monoclinic zirconium dioxide in No. 14, Be_Zr defect, net spin 0 μB at charge 0 and 1 μB at charge -1, in a metastable form at charge 0 | HSE06 (remark: it has rearranged away from the named sites; the same atoms are lower as another defect; one charge is never the lowest (negative U); the host also self-traps holes; such barriers missed their lab check, and real ones can be far lower) | classical hole capture barrier at charge -1 from the configuration coordinate diagram: 0.34 eV
monoclinic HfO2 in P21/c, C on O's site next to Sn on Hf's site, on the O site with 3 Hf neighbours at a mean 2.08 Å, net spin 2 μB at charge 0 and 1 μB at charge -1, in a metastable form at charge -1 | HISS (remark: one charge is never the lowest (negative U); the spin is unsure; the host also self-traps holes; such barriers missed their lab check, and real ones can be far lower) | classical hole capture barrier at charge -1 from the configuration coordinate diagram: 2.00 eV | Marcus barrier height for hole trapping at the defect with charge -1: 1.63 eV
diamond cubic silicon in No. 227, Se_Si-Au_Si pair, net spin 2 μB at charge +1 and 1 μB at charge 0 | r2SCAN (remark: the spin is unsure; the carrier changes its orbital on the way; from an extrapolated curve; such barriers missed their lab check, and real ones can be far lower) | classical barrier for electron capture at charge state +1 (configuration-coordinate diagram): 0.20 eV | classical hole capture barrier at charge 0 from the configuration coordinate diagram: 0.06 eV
alpha-aluminum oxide, Tc_Al defect, net spin 2 μB at charge 0 and 1 μB at charge -1 | r2SCAN (remark: such barriers missed their lab check, and real ones can be far lower) | classical barrier for electron capture at charge state 0 (configuration-coordinate diagram): 0.43 eV | activation barrier for capture of an electron at charge 0, Marcus model: 0.42 eV
wurtzite zinc oxide in No. 186, V_Zn-N_O pair, net spin 0 μB at charge +3 and 1 μB at charge +2, in a metastable form at charge +2 | DD-r2SCAN (remark: it has rearranged away from the named sites; the same atoms are lower as another defect; one charge is never the lowest (negative U); such barriers missed their lab check, and real ones can be far lower) | classical hole capture barrier at charge +2 from the configuration coordinate diagram: 0.01 eV
4H-silicon carbide, Ru_i defect, net spin 0 μB at charge +2 and 1 μB at charge +1 | HISS (remark: from an extrapolated curve; such barriers missed their lab check, and real ones can be far lower) | classical barrier for electron capture at charge state +2 (configuration-coordinate diagram): 0.77 eV
beta-silicon nitride in No. 176, Ti_Si-C_Si pair, net spin 1 μB at charge -1 and 0 μB at charge -2, in a metastable form at charge -2 | HSE06 (remark: it has rearranged away from the named sites; a lower electronic state was found; the carrier changes its orbital on the way; one vibration describes it poorly; from an extrapolated curve; such barriers missed their lab check, and real ones can be far lower) | classical barrier for electron capture at charge state -1 (configuration-coordinate diagram): 0.03 eV | classical hole capture barrier at charge -2 from the configuration coordinate diagram: 2.31 eV
zinc-blende GaAs in F-43m, Nb on Ga's site, net spin 1 μB at charge +1 and 2 μB at charge 0 | r2SCAN (remark: such barriers missed their lab check, and real ones can be far lower) | classical barrier for electron capture at charge state +1 (configuration-coordinate diagram): 1.43 eV | activation barrier for capture of an electron at charge +1, Marcus model: 1.50 eV | classical hole capture barrier at charge 0 from the configuration coordinate diagram: 0.00 eV | Marcus barrier height for hole trapping at the defect with charge 0: 0.00 eV
beta-Ga2O3 in C2/m, Se on O's site, on the O site with 3 Ga neighbours at a mean 1.91 Å, net spin 0 μB at charge +2 and 1 μB at charge +1 | HISS (remark: a lower electronic state was found; one charge is never the lowest (negative U); one vibration describes it poorly; the host also self-traps holes; such barriers missed their lab check, and real ones can be far lower) | classical hole capture barrier at charge +1 from the configuration coordinate diagram: 0.01 eV | Marcus barrier height for hole trapping at the defect with charge +1: 0.00 eV
α-gallium nitride, V_N-Fe_Ga pair, net spin 4 μB at charge +2 and 5 μB at charge +1 | DD-r2SCAN (remark: such barriers missed their lab check, and real ones can be far lower) | classical barrier for electron capture at charge state +2 (configuration-coordinate diagram): 0.78 eV | activation barrier for capture of an electron at charge +2, Marcus model: 0.82 eV | Marcus barrier height for hole trapping at the defect with charge +1: 0.00 eV
HfZrO4 (HZO) in No. 7, C_O defect, on the O site with 2 Hf + 2 Zr neighbours at a mean 2.19 Å, and after taking an electron on the O site with 2 Hf + 2 Zr neighbours at a mean 2.19 Å, net spin 0 μB at charge +4 and 1 μB at charge +3, in a metastable form at charge +3 | DD-r2SCAN (remark: it has rearranged away from the named sites; from an extrapolated curve; such barriers missed their lab check, and real ones can be far lower) | classical barrier for electron capture at charge state +4 (configuration-coordinate diagram): 0.06 eV | activation barrier for capture of an electron at charge +4, Marcus model: 0.03 eV